DFT results

- Ni<sub>6</sub>PtFe [No. 225]: EAM (force field) transverse speed of sound in a polycrystal 2.544 km/s, elastic Debye temperature 381.2 K
- Al<sub>2</sub>GaSc<sub>2</sub>InN<sub>6</sub> [No. 8]: PET-OMat-S+D3(BJ) (machine-learned potential) transverse speed of sound in a polycrystal 3.670 km/s, elastic Debye temperature 525.9 K
- PtPd<sub>3</sub>As<sub>8</sub> [No. 148]: PET-OMAD-S (machine-learned potential) transverse speed of sound in a polycrystal 2.667 km/s, elastic Debye temperature 338.4 K
- InAl<sub>3</sub>O<sub>6</sub> [No. 146]: DFT (PBE) transverse speed of sound in a polycrystal 4.679 km/s, elastic Debye temperature 725.9 K
- CaBaLi<sub>2</sub>H<sub>6</sub> [No. 225]: DFT (LDA) transverse speed of sound in a polycrystal 4.070 km/s, elastic Debye temperature 607.5 K
- GaAlSc<sub>3</sub>N<sub>5</sub> [No. 63]: PET-OMAD-S (machine-learned potential) transverse speed of sound in a polycrystal 5.675 km/s, elastic Debye temperature 856.1 K
- Ni<sub>3</sub>ZnO<sub>4</sub> [No. 221]: PET-OMat-S (machine-learned potential) (remark: not the ground state) transverse speed of sound in a polycrystal 3.532 km/s, elastic Debye temperature 552.5 K
- Al<sub>8</sub>PAs<sub>7</sub> [No. 8]: GFN1-xTB (tight binding) transverse speed of sound in a polycrystal 2.786 km/s, elastic Debye temperature 333.2 K
- Sn3GeS6Se2 [P1]: DFT (PBEsol) transverse speed of sound in a polycrystal 1.438 km/s, elastic Debye temperature 157.5 K
- Mg3ZnSi4N8 [P1]: MACE-MPA-0 (machine-learned potential) transverse speed of sound in a polycrystal 5.467 km/s, elastic Debye temperature 816.9 K
- luzonite-type InGa3P4 [P-43m]: PET-MAD-S 1.6+D3(BJ) (machine-learned potential) transverse speed of sound in a polycrystal 3.188 km/s, elastic Debye temperature 380.9 K
- Pd2Pt2Al3Ge [P1]: MACE-MPA-0 (machine-learned potential) transverse speed of sound in a polycrystal 2.254 km/s, elastic Debye temperature 306.8 K
- Be<sub>6</sub>Te<sub>5</sub>S [No. 8]: PET-MAD-S 1.6 (machine-learned potential) transverse speed of sound in a polycrystal 3.005 km/s, elastic Debye temperature 358.0 K
- Zr<sub>5</sub>HfCN<sub>5</sub> [No. 8]: PET-MAD-S 1.6 (machine-learned potential) transverse speed of sound in a polycrystal 4.183 km/s, elastic Debye temperature 598.3 K
- Al<sub>9</sub>NbTaTi [No. 8]: SevenNet-0 (machine-learned potential) transverse speed of sound in a polycrystal 2.325 km/s, elastic Debye temperature 310.9 K
- Ga<sub>3</sub>AlSb<sub>4</sub> [No. 215]: DFT (PBEsol) transverse speed of sound in a polycrystal 2.420 km/s, elastic Debye temperature 261.4 K